Calculations on interstitial O in amorphous InGaZnO4 (cooling rate of 3 × 10¹² K/s) (site with a peroxo group for q = 0, binding Ga (2.02 Å) and In (2.22 Å) through one O, and two In (2.16, 2.24 Å) through the other) with DFT-HSE06 (remark: a learned potential made the glass; not checked against measurements, and a related check on crystals missed; a single hole may be bound too weakly; one site in one model) yield a transition level ε(0/-) measured down from the CBM of 0.77 eV, a transition level ε(-/2-) measured down from the CBM of 1.28 eV, a transition level ε(0/-) measured from the VBM of 1.96 eV and a transition level ε(-/2-) measured from the VBM of 1.45 eV.
With PW6B95-D3(BJ)//ωB97X-D3(BJ), we obtain for the gas-phase reaction HfCpCl3 + Si(OH)(CH3)(OSiH3)2 → Hf(OSi(CH3)(OSiH3)2)Cl3 + CpH (second reactant: a molecular model of a silanol beside a methyl; surface modeled: a low-k organosilicate) (remark: not checked against measurements) an enthalpy change from reactants to products at 298 K of 2.6 kJ/mol.
Calculations on an O atom (bonded to 2 In and 1 Ga at 1.87 to 2.09 Å) in a-InGaO (In:Ga = 1:2) (pristine, quenched model 2) with r2SCAN with semicore states (remark: such values missed their lab check; a learned potential made the glass) yield a C_Q(¹⁷O) of 5.11 MHz.
With transition-state theory on HSE06-D3(BJ)//r2SCAN+rVV10, we obtain for the reaction N2H4(g) → NH2* + NH2* (dissociative adsorption; NH2 goes to the N rest atom and NH2 to the Ga adatom) at an adatom and the nearest rest atom (bare Ga and bare N) on clean GaN(000-1)-2×2 with Ga adatoms (1.05 nm² cell) (remark: r2SCAN+rVV10 missed its lab check on barriers) a log10 of the rate in s⁻¹ per unoccupied site for gas-phase reactant at 1 Torr crossing the barrier at 700 °C of 3.0, a log10 of the rate in s⁻¹ per unoccupied site for gas-phase reactant at 1 Torr crossing the barrier at 900 °C of 2.8, a log10 of the rate in s⁻¹ per unoccupied site for gas-phase reactant at 1 Torr crossing the barrier at 1100 °C of 2.7, a base-10 logarithm of the rate constant (s⁻¹) at 700 °C, with the adsorbed state as the initial state of 4.9, a base-10 logarithm of the rate constant (s⁻¹) at 900 °C, with the adsorbed state as the initial state of 6.3 and a base-10 logarithm of the rate constant (s⁻¹) at 1100 °C, with the adsorbed state as the initial state of 7.3.
With RPBE on r2SCAN+rVV10 geometries, we obtain for a shorted capacitor of wurtzite AlN (0001) between B-ended ZrB2(0001) electrodes (8 cation planes thick, AlB2-type ZrB2 strained to fit the film, abrupt single-domain model) (remark: the same calculation in HSE06 missed its lab check) a φ_Bn at the interface where P points from the electrode into the film of 1.76 eV, a φ_Bn at the interface where P points from the film into the electrode of 3.10 eV, a hole barrier height for polarization directed away from the interface of 2.62 eV and a hole Schottky barrier height with polarization pointing toward the interface of 1.28 eV.
Calculations on a Ga atom (bonded to 5 O; 3.43 Å from the defect) at an O vacancy holding one H (charge +1; as H on metal; the missing O was bonded to 3 In and 1 Zn; nearest metals In at 2.1 Å, In at 2.3 Å, Zn at 2.3 Å, In at 2.4 Å and Zn at 3.2 Å) in amorphous phase of In-Ga-Zn-O with 4:2:3 cation stoichiometry with LAK on r2SCAN geometries (remark: such values missed their lab check; a learned potential made the glass) yield a ⁷¹Ga QCC (C_Q) of 12.2 MHz.
With harmonic transition-state theory on optB88-vdW//rev-vdW-DF2, we obtain for cleavage of adsorbed cyclo[CH(SiH3)CHCHCHCH] into adsorbed cyclopentadienyl and adsorbed SiH3 on the mixed Ni/Si-terminated NiSi(111) surface (remark: the same calculation in rev-vdW-DF2 missed its lab check on barriers; a much lower path may exist; the saddle is mainly another motion than the bond's breaking) a base-10 logarithm of the forward reaction rate constant in s⁻¹ at 200 °C of -3.9, a base-10 logarithm of the forward reaction rate constant in s⁻¹ at 300 °C of -0.9, a base-10 logarithm of the forward reaction rate constant in s⁻¹ at 400 °C of 1.2, a common logarithm of the rate constant of the back reaction in s⁻¹ per site, at 300 °C and unit coverages of -8.8 and a log10 of the reactive sticking probability at 300 °C of -5.2.
With DFT-HSE06, we obtain for S_ad on free-standing ML 2H-MoS2 (remark: depends on the cell's size; such values missed their lab check) a transition level ε(+/0) measured from the VBM of -0.25 eV, a transition level ε(+/0) measured down from the CBM of 2.47 eV and a (+1/0) charge transition level relative to the vacuum level of -6.62 eV.